| compound | space group | system | functional | remark | result |
|---|---|---|---|---|---|
| Hf₀.₅Zr₀.₅O₂/SiO₂/(001) Si heterostructure | - | Hf atom (bonded to 5 O at 2.00 to 2.11 Å; 2.1 Å from the defect's centre; 3.8 Å into the amorphous Hf0.5Zr0.5O2 from the SiO2/Hf0.5Zr0.5O2 interface nearest the channel's lower face) at an O vacancy (charge 0; 2.8 Å into the amorphous Hf0.5Zr0.5O2 from the SiO2/Hf0.5Zr0.5O2 interface nearest the channel's lower face) in a stack | r2SCAN ΔSCF on HSE06 geometries | atoms' shifts narrowly missed their lab check; one small model of the interface; a final state kept from drawing electrons into an empty level; the frozen core made Hf's shifts 21% too large in test molecules | core-level Hf 4f binding-energy shift (relative to the mean line inside the amorphous Hf0.5Zr0.5O2 without the defect) -0.71 eV |
| the gas-phase abstraction Ta(CH3O)5 + Cl → Ta(CH3O)4(HCHO) + HCl | - | - | ωB97X-D3(BJ) | - | C-H distance (reacting bond in the first reactant) 1.10 Å; C-H Mayer bond order (reacting bond in the first reactant) 0.96; Hirshfeld charge on the Ta in the first reactant 0.87 e; Hirshfeld charge on the C at the reaction site in the first reactant -0.03 e |
| O vacancy with 2 N in place of 2 O beside it near the interface of amorphous ZrO₂ on amorphous Al₂O₃ | - | 0.1 angstroms inside the Al₂O₃ (amorphous) from interface 1 | HISS | one site in one model; includes a wider rearrangement of the stack; a lower structure may be missing; involves a charge at which two N have bonded as N2 or its anion; a nearby site is lower; a lower state of another sort isn't counted; not checked against measurements | passivation reaction energy (negative if exothermic) exchanging atoms with N2 molecules and O2 molecules (Fermi level at mid-gap of amorphous ZrO2) 7.92 eV |
| intermediate in the aqueous oxidation of the Si-H bond of Si(GeH3)3-H (a cluster model of SiGe) by ClO⁻ | - | 3 further explicit waters, etchant at 1 mol/L, multistep oxidation; at this point: adduct | ωB97M-V/SMD//B3LYP-D4 | - | Si-H Wiberg bond order (bond to the leaving group) 0.90; intrinsic atomic orbital charge on the central Si 0.40 e; intrinsic atomic orbital charge on the leaving H -0.14 e; Si-O Wiberg bond order (new bond) 0.31 |
| cubic ZnTe | - | Te-site Si, charge state -2, free-carrier scattering neglected, defect concentration 1 × 10²⁰ cm⁻³ | HSE06 (partly with r2SCAN force constants) + T-matrix and Boltzmann transport | the same calculation in r2SCAN missed its lab check on dopants that give free carriers; the defect's scattering is probably a little low; the change in the bonds probably reaches beyond the atoms calculated | reduction of the lattice thermal conductivity at 300 K 25 %; added thermal resistivity at 300 K 18 m K/kW |
| Ni(Me-amd)2 adsorbed on Al/Ni-terminated NiAl(110) precovered with 5.5 C2H5 per nm² | - | 1.64 nm² cell, Me-amd: N,N'-dimethylacetamidinate | RPBE//rev-vdW-DF2 | the same calculation in rev-vdW-DF2 missed its lab check on clean surfaces; the layer rearranges into a lower form than its reference; it binds differently on the clean surface | change in adsorption energy from the clean surface (positive if weaker) 1.43 eV |
| the aqueous equilibrium [Ge(H3SiO4)(OH)4]⁻ + H4SiO4 ⇌ [Ge(H3SiO4)2(OH)3]⁻ + H2O | - | ligand, in any protonation state: silicate | r2SCAN-D4/SMD//B3LYP-D4 with no outer waters | not checked against measurements, and ωB97M-V/SMD's mean absolute error on binding constants is 9.3 log units | log10 of the equilibrium constant at 25 °C 0.9 |
| B2 Hf1 | No. 191 | AlB₂-type phase, under pure shear stress on (10-10) along [-12-10] | r2SCAN | - | shear modulus (at small strain) 278 GPa |
| Si2 Ti1 | No. 63 | Si-site Mo, lowest-energy inequivalent site, rich limits bounded by the elemental phases or spontaneous vacancy formation, competing compounds not considered | optB86b-vdW on r2SCAN geometries | not checked against measurements | solution energy (Ti-rich, Mo from bulk Mo) 0.51 eV; solution energy (Si-rich, Mo from bulk Mo) 1.35 eV |
| aqueous-phase ligand substitution step [TiO(OH)₄]²⁻ + C₆H₆O₃ ⇄ [TiO(C₆H₅O₃)(OH)₃]²⁻ + H₂O | - | ligand, in any protonation state: maltolate | PBE0-D3(BJ)/SMD//B3LYP-D4 with 12 explicit outer waters | not checked against measurements, and ωB97M-V/SMD's mean absolute error on binding constants is 2.5 log units | log10 of the equilibrium constant at 25 °C 5.8 |
| alpha-Al2O3 | R-3c | C on O's site next to interstitial H, net spin 0 μB at charge +3 and 1 μB at charge +2, in a metastable form at charge +2 | HISS | it has rearranged away from the named sites; one charge is never the lowest (negative U); such values missed their lab check | vertical emission energy if radiative (electron capture at charge +3) 1.61 eV; vertical photoionization energy (electron release from charge +2) 9.38 eV; vertical emission energy if radiative (hole capture at charge +2) 0.07 eV; vertical photoionization energy (hole release from charge +3) 7.83 eV |
| CHCF adsorbed on Ir(100) | - | - | detailed balance with unit sticking on r2SCAN+rVV10//rev-vdW-DF2 | the same calculation in rev-vdW-DF2 missed its lab check on binding energies | log10 of the desorption rate constant in s⁻¹ (200 °C) -33.2; log10 of the desorption rate constant in s⁻¹ (300 °C) -24.4; log10 of the desorption rate constant in s⁻¹ (400 °C) -18.2 |
| the reaction SiHCl3* → SiCl3* + H* on Si-terminated tetragonal MoSi2(112) precovered with 4.0 N(CH3)2 per nm² | - | 1.24 nm² cell | RPBE//rev-vdW-DF2 | the barrier may be too low, as DFT didn't follow the whole path; the reactant is unbound in this method, so this means little | activation barrier from the adsorbed reactant 1.45 eV |
| 4H-SiC | No. 186 | O-Si pair (Oᵢ–Si_C), at the k site of C, total magnetic moment 1 μ_B for q = +3 and 0 μ_B for q = +2 | DD-r2SCAN | one charge is never the lowest (negative U); such barriers missed their lab check, and real ones can be far lower | classical capture barrier from the configuration-coordinate curves (hole capture at charge +2) 0.03 eV; Marcus capture barrier (hole capture at charge +2) 0.04 eV |
| hydroxylated (-111) surface of monoclinic HfO₂ (2.3 terminal OH/nm², 2.3 bridging OH/nm², 2.3 H₂O/nm²) | - | surface Hf atom (bonded to 6 O, and to O of the adsorbate; 2.0 Å below the adsorbate-free surface's top heavy atom) beside intact adsorbed iPrOH, surface concentration Γ = 0.76 nm⁻² | PBEsol ΔSCF on r2SCAN+rVV10 geometries | its lab check passed, but had no case like this; less sure for a transition metal in a compound | core-level Hf 4f7/2 binding-energy shift (relative to the substrate's own line) 0.26 eV |
| interstitial H near the interface of amorphous HfO2 on amorphous SiO2 | - | 3.4 Å into the amorphous SiO2 from interface 1, bonded to 1 O at charge +1, bonded to 1 Si at charge -1 | HISS | one site in one model; the same calculation in HSE06 missed its lab check | transition level above valence band of amorphous HfO2 (+1/-1) 4.27 eV |
| Rh | Fm-3m | kink in the A step (close-packed, with a square microfacet) on the (111) surface, unreconstructed, from the vicinal (659) surface with kinks 9.3 Å apart and terraces 8.8 Å wide, mean over the Rh atoms with 7 neighbours within 3.20 Å | PBEsol | - | outward displacement from the bulk site (normal to the vicinal surface) -0.12 Å; mean change in its bond lengths from the bulk -2.1 %; centre of its occupied d states (relative to the Fermi level) -2.34 eV |
| dimerized Si(100) (2×1) with a monolayer of F, one on each dimer atom | - | Al atom (bonded to 3 C, and to F of the surface) of intact adsorbed AlMe3, surface concentration Γ = 0.85 nm⁻² | r2SCAN+rVV10 | at best metastable, as a reacted form is lower | shortest bond length Al-C 1.95 Å; longest bond length Al-C 1.97 Å; bond length Al-F (to the surface) 2.07 Å; height above the adsorbate-free surface's top heavy atom 1.3 Å |
| the gas-phase protolysis BI2CH3 + HI → BI3 + CH4 | - | - | transition-state theory with Eckart tunneling on CCSD(T)//ωB97X-D3(BJ) | the same calculation in ωB97M-V missed its lab check on rates; its basis overbinds saddles with such heavy atoms, so the barrier is probably too low | log10 of the rate constant in cm³ molecule⁻¹ s⁻¹ (100 °C, high-pressure limit) -30.0; log10 of the rate constant in cm³ molecule⁻¹ s⁻¹ (200 °C, high-pressure limit) -26.7; log10 of the rate constant in cm³ molecule⁻¹ s⁻¹ (300 °C, high-pressure limit) -24.5; log10 of the rate constant in cm³ molecule⁻¹ s⁻¹ (400 °C, high-pressure limit) -22.9 |
| Ru(0001), with a full layer of H in fcc hollows | - | C atom (in a molecule with no bond to the surface; bonded to 2 H, C and Al; one of 3 alike) of intact adsorbed AlEt3, coverage 0.99 per nm² | PBEsol ΔSCF on r2SCAN+rVV10 geometries | its lab check passed, but had no case like this | core-level C 1s binding energy (from the Fermi level, calibrated to one measured line) 282.89 eV |
| amorphous Ga-Zn mixed oxide with a molar Ga-to-Zn ratio of 1:1 | - | O atom (bonded to 2 Ga and 1 Zn; 2.74 Å from the defect) at interstitial H (charge -1; as H on metal; nearest metals Zn at 1.6 Å, Zn at 1.7 Å, Ga at 3.2 Å, Ga at 3.2 Å and Ga at 3.5 Å) | HSE06 on r2SCAN geometries | such values missed their lab check; a learned potential made the glass; usually not the lowest form at this charge; includes a lasting rearrangement of the glass | quadrupole coupling C_Q of ¹⁷O 5.50 MHz |
| rutile TiO₂ | - | Ti-site W, total spin moment of 1 μB in the +1 charge state and 2 μB in the 0 charge state | HSE06 | depends on the cell's size | transition level above valence band (+1/0) 3.13 eV; transition level below conduction band (+1/0) 0.29 eV |
| gas-phase reaction SiBr₂Cl₂ + HCl → SiBrCl₃ + HBr | - | - | ωB97X-D3(BJ) | - | activation entropy at 298 K and 1 bar (from separated reactants, singlet path) -139.8 J/(mol K); zero-point contribution to the activation enthalpy (from separated reactants, singlet path) -1.2 kJ/mol |
| gaseous ZrH3(SH) | - | name: trihydrido(sulfanyl)zirconium | G0W0@ωB97X-D3(BJ)//ωB97X-D3(BJ) | not checked against measurements | binding energy of occupied level 1 (counted from the highest, with levels of like energy grouped) 10.5 eV; binding energy of occupied level 2 (counted from the highest, with levels of like energy grouped) 11.0 eV; binding energy of occupied level 3 (counted from the highest, with levels of like energy grouped) 11.2 eV; binding energy of occupied level 4 (counted from the highest, with levels of like energy grouped) 11.8 eV; binding energy of occupied level 5 (counted from the highest, with levels of like energy grouped) 14.4 eV; binding energy of occupied level 6 (counted from the highest, with levels of like energy grouped) 22.3 eV |